Computed values

atomic Rh adsorbed on Rh(111) precovered with 9.9 AlF per nm², 1.01 nm² surface supercell by RPBE//rev-vdW-DF2 (remark: the same calculation in rev-vdW-DF2 missed its lab check on clean surfaces) → formation energy (against Rh(s)) -0.30 eV, change in adsorption energy from the clean surface (positive if weaker) -1.66 eV
ring-C5 adsorbed on Mo(321), ring-C5: a ring of bare carbon atoms by rev-vdW-DF2 (remark: this method missed its lab check) → formation energy (against CH4(g) and H2(g)) 7.25 eV
CNH* on Ru(0001) by rev-vdW-DF2 (remark: this method missed its lab check) → formation energy (against CH4(g), NH3(g) and H2(g)) 1.27 eV
CHCH(CH)O* on Ir(211) by optB88-vdW//rev-vdW-DF2 (remark: the same calculation in rev-vdW-DF2 missed its lab check) → formation energy (against CH4(g), H2O(g) and H2(g)) 2.85 eV
low-density amorphous InGaZnO4 (5.24 g/cm³) containing one interstitial O2 molecule, void-adjacent site where it sits as triplet O2 in charge state 0, neither O bonded to a metal, EF at the CBM, relative to O2 gas by HSE06 (relaxed in HSE06) (remark: a learned potential made the glass; not checked against measurements, and a related check on crystals missed; without dispersion; one site in one model) → formation energy (charge -1) 0.23 eV, formation energy (charge -2) -0.50 eV
atomic H adsorbed on Si-terminated tetragonal MoSi2(112) precovered with 14.5 Si per nm², 1.24 nm² cell by rev-vdW-DF2 (remark: this method missed its lab check on clean surfaces; the layer is metastable) → formation energy (against H2(g)) -0.67 eV, change in adsorption energy from the clean surface (positive if weaker) -0.15 eV